First-principles data

Within DFT-PBEsol, AsTe₂ [C2/m] is found to have a lowest zone-center optical phonon frequency (negative if imaginary) of 45.69 cm-1. MgPbSn₂Te₄ (magnesium lead tin telluride) [P2/m] ((001) plane strained biaxially by +4.5%) was studied in DFT-r2SCAN, where its lowest zone-center optical phonon frequency (negative if imaginary) equals -58.58 cm-1.